DFT results

We ran transition-state theory on optB88-vdW//r2SCAN+rVV10 on the reaction Mo(MeCp)(CO)2(NO) → O* + C8H7MoNO2* (Mo(MeCp)(CO)2(NO) = dicarbonyl(methylcyclopentadienyl)(nitrosyl)molybdenum) at a full inhibitor layer of acetylacetone (enol) (bound by Hacac → C5H7O2* + ½ H2; 3.4 per nm²), less one molecule per cell, on clean TiN (100) facet (supercell area 1.78 nm², p_gas = 10 Pa) (remark: not checked against measurements; from a constrained structure, not a true saddle; the rate leaves out the wait in a deeper state, so may be far too fast; the top may be a constrained point on the way into the layer; with estimated vibrations) and found that its log10 of the net rate per site in s⁻¹ at 150 °C, ignoring competing reactions is -3.4, its log10 of the net rate per site in s⁻¹ at 250 °C, ignoring competing reactions is -3.3 and its log10 of the net rate per site in s⁻¹ at 350 °C, ignoring competing reactions is -3.2.

We ran transition-state theory on r2SCAN+rVV10 on the reaction O-H* + Hf(NMe2)4 → O-Hf(NMe2)3* + HNMe2 (Hf(NMe2)4 = tetrakis(dimethylamido)hafnium) at a full inhibitor layer of bis(dimethylamino)dimethylsilane (bound by SiMe2(NMe2)2 + H* → SiC4H12N* + C2H7N; 1.4 per nm²), less one molecule per cell, on Cu2O(100) with 5.6 bridging OH per nm² (a model of copper's native oxide) (1.43 nm² cell, gas at 10 Pa) (remark: not checked against measurements; an unconfirmed saddle; the separated products may be too high; with estimated vibrations) and found that its log10 of the net rate per site in s⁻¹ at 150 °C, ignoring competing reactions is 4.1, its log10 of the net rate per site in s⁻¹ at 250 °C, ignoring competing reactions is 4.1 and its log10 of the net rate per site in s⁻¹ at 350 °C, ignoring competing reactions is 4.0.

When the reaction O-H* + HfCpCl3 → O-Hf(C5H5)Cl2* + HCl (HfCpCl3 = trichloro(cyclopentadienyl)hafnium) on hydroxylated m-ZrO2(-111) with 4.5 bridging OH/nm² (supercell area 1.33 nm², p_gas = 10 Pa) is calculated with transition-state theory on rev-vdW-DF2//r2SCAN+rVV10 (remark: this method missed its lab check on sticking probabilities; a higher saddle may lie on the way; an unconfirmed saddle; an upper limit; includes a rearrangement of the surface; with estimated vibrations), the log10 of the net rate per site in s⁻¹ at 150 °C, ignoring competing reactions is -4.3, the log10 of the net rate per site in s⁻¹ at 250 °C, ignoring competing reactions is -1.1, the log10 of the net rate per site in s⁻¹ at 350 °C, ignoring competing reactions is 1.0 and the log10 of the net rate per site in s⁻¹ at 450 °C, ignoring competing reactions is 2.6.

When the reaction Ru(tmm)(CO)3 → Ru(tmm)(CO)2* + CO* (Ru(tmm)(CO)3 = tricarbonyl(trimethylenemethane)ruthenium) at a full inhibitor layer of diethyl sulfide (bound by Et2S → C4H9S* + ½ H2; 2.7 per nm²) on clean copper (111) surface (supercell area 1.48 nm², p_gas = 10 Pa) is calculated with transition-state theory on optB88-vdW//r2SCAN+rVV10 (remark: not checked against measurements; the inhibitors move aside, over an unknown barrier; the product can fall back, so it assumes a further step that takes 1 s; the top may be a constrained point on the way into the layer; with estimated vibrations), the log10 of the net rate per site in s⁻¹ at 150 °C, ignoring competing reactions is -22.4, the log10 of the net rate per site in s⁻¹ at 250 °C, ignoring competing reactions is -20.7 and the log10 of the net rate per site in s⁻¹ at 350 °C, ignoring competing reactions is -19.4.

When the reaction Hf(NMe2)4 → C8H23HfN4* + H* (by C-H scission; Hf(NMe2)4 = tetrakis(dimethylamido)hafnium) at a full inhibitor layer of aniline (bound by aniline → C6H6N* + ½ H2; 2.0 per nm²) on clean tungsten (110) surface (supercell area 1.48 nm², p_gas = 10 Pa) is calculated with transition-state theory on optB88-vdW//r2SCAN+rVV10 (remark: not checked against measurements; assumes that the H is carried off; its electronic state is in doubt; with estimated vibrations), the log10 of the net rate per site in s⁻¹ at 150 °C, ignoring competing reactions is 0.0, the log10 of the net rate per site in s⁻¹ at 250 °C, ignoring competing reactions is -1.3 and the log10 of the net rate per site in s⁻¹ at 350 °C, ignoring competing reactions is -2.2.

When the reaction O-H* + Ru(chd)(CO)3 → O-Ru(CO)3(chd·H)* (Ru(chd)(CO)3 = tricarbonyl(1,3-cyclohexadiene)ruthenium) at a full inhibitor layer of (dimethylamino)trimethylsilane (bound by SiMe3(NMe2) + H* → SiC3H9* + C2H7N; 2.8 per nm²) on amorphous SiO2 with 4.1 OH per nm² (1.45 nm² cell, gas at 10 Pa) is calculated with transition-state theory on HSE06-D3(BJ)//r2SCAN+rVV10 (remark: not checked against measurements; from a constrained structure, not a true saddle; one patch of a glass that a learned potential made; the final products' energy is unknown; the slab has a lower form; with estimated vibrations), the log10 of the net rate per site in s⁻¹ at 150 °C, ignoring competing reactions is -53.5, the log10 of the net rate per site in s⁻¹ at 250 °C, ignoring competing reactions is -43.6 and the log10 of the net rate per site in s⁻¹ at 350 °C, ignoring competing reactions is -36.8.

When the reaction Mo(MeCp)(CO)2(NO) → Mo(MeCp)(CO)(NO)* + CO (Mo(MeCp)(CO)2(NO) = dicarbonyl(methylcyclopentadienyl)(nitrosyl)molybdenum) at a full inhibitor layer of acetylacetone (enol) (bound by Hacac + OH* → C5H7O2* + H2O; 3.6 per nm²), less one molecule per cell, on amorphous Al2O3 film surface with an areal OH density of 7.2/nm² (supercell area 1.11 nm², p_gas = 10 Pa) is calculated with transition-state theory on ωB97M-V//r2SCAN+rVV10 (remark: not checked against measurements; one patch of a glass that a learned potential made; the slab has a lower form; with estimated vibrations), the log10 of the net rate per site in s⁻¹ at 150 °C, ignoring competing reactions is -16.2, the log10 of the net rate per site in s⁻¹ at 250 °C, ignoring competing reactions is -13.6 and the log10 of the net rate per site in s⁻¹ at 350 °C, ignoring competing reactions is -11.9.

When the reaction Ge-H* + BuSH → Ge-SBu* + H2 (BuSH = butanethiol) on H-terminated Si0.5Ge0.5(100)-(2×1) (one H per dimer atom) (supercell area 1.22 nm², p_gas = 10 Pa) is calculated with transition-state theory on rev-vdW-DF2//r2SCAN+rVV10 (remark: this method missed its lab check on sticking probabilities; one random arrangement of the alloy; with estimated vibrations), the log10 of the net rate per site in s⁻¹ at 150 °C, ignoring competing reactions is -14.4, the log10 of the net rate per site in s⁻¹ at 250 °C, ignoring competing reactions is -11.8, the log10 of the net rate per site in s⁻¹ at 350 °C, ignoring competing reactions is -10.1 and the log10 of the net rate per site in s⁻¹ at 450 °C, ignoring competing reactions is -8.8.

When the reaction [C2H3O2]* + Ru(acac)3 → acac* + [C2H3O2]Ru(acac)2 (Ru(acac)3 = tris(acetylacetonato)ruthenium) at a full inhibitor layer of acetic acid (bound by AcOH + NH2* → C2H3O2* + NH3; 4.3 per nm²) on amorphous Si3N4, surface groups: 4.3 NH2/nm² + 4.3 NH/nm² (supercell area 1.16 nm², p_gas = 10 Pa) is calculated with transition-state theory on optB88-vdW//r2SCAN+rVV10 (remark: not checked against measurements; crowded by its periodic images; from a constrained structure, not a true saddle; its edge-sharing tetrahedra may be unusually reactive; one patch of a glass that a learned potential made; the final products' energy is unknown; the slab has a lower form; with estimated vibrations), the log10 of the net rate per site in s⁻¹ at 150 °C, ignoring competing reactions is -38.7, the log10 of the net rate per site in s⁻¹ at 250 °C, ignoring competing reactions is -32.0 and the log10 of the net rate per site in s⁻¹ at 350 °C, ignoring competing reactions is -27.5.

When the reaction Hf(MeCp)2Me(OMe) → C14H19HfO* + H* (by C-H scission; Hf(MeCp)2Me(OMe) = methoxo(methyl)bis(methylcyclopentadienyl)hafnium) at a full inhibitor layer of acetic acid (bound by AcOH → C2H3O2* + ½ H2; 7.6 per nm²) on clean ruthenium (0001) surface (supercell area 1.57 nm², p_gas = 10 Pa) is calculated with transition-state theory on optB88-vdW//r2SCAN+rVV10 (remark: not checked against measurements; from a constrained structure, not a true saddle; the final products' energy is unknown; the inhibitors move aside, over an unknown barrier; with estimated vibrations), the log10 of the net rate per site in s⁻¹ at 150 °C, ignoring competing reactions is -47.1, the log10 of the net rate per site in s⁻¹ at 250 °C, ignoring competing reactions is -39.0 and the log10 of the net rate per site in s⁻¹ at 350 °C, ignoring competing reactions is -33.4.

When the reaction C4H9S* + H2 → BuSH + H* at a full inhibitor layer of butanethiol (bound by BuSH + OH* → C4H9S* + H2O; 3.3 per nm²) on amorphous HfO2 film surface with an areal OH density of 6.7/nm² (supercell area 1.19 nm², p_gas = 10 Pa) is calculated with transition-state theory on r2SCAN+rVV10 (remark: this method missed its lab check on layers' densities and losses; one patch of a glass that a learned potential made), the log10 of the net rate per site in s⁻¹ at 150 °C, ignoring competing reactions is -19.4, the log10 of the net rate per site in s⁻¹ at 250 °C, ignoring competing reactions is -15.2, the log10 of the net rate per site in s⁻¹ at 350 °C, ignoring competing reactions is -12.3 and the log10 of the net rate per site in s⁻¹ at 450 °C, ignoring competing reactions is -10.2.

We ran transition-state theory on rev-vdW-DF2//r2SCAN+rVV10 on the reaction NH2* + aniline → NHPh* + NH3 on silicon (100)-(2×1) surface in which every dimer carries one NH2 group and one hydrogen atom (NH2 always on the same side of the row) (supercell area 1.18 nm², p_gas = 10 Pa) (remark: this method missed its lab check on sticking probabilities; with estimated vibrations) and found that its log10 of the net rate per site in s⁻¹ at 150 °C, ignoring competing reactions is -9.9, its log10 of the net rate per site in s⁻¹ at 250 °C, ignoring competing reactions is -8.2, its log10 of the net rate per site in s⁻¹ at 350 °C, ignoring competing reactions is -7.1 and its log10 of the net rate per site in s⁻¹ at 450 °C, ignoring competing reactions is -6.3.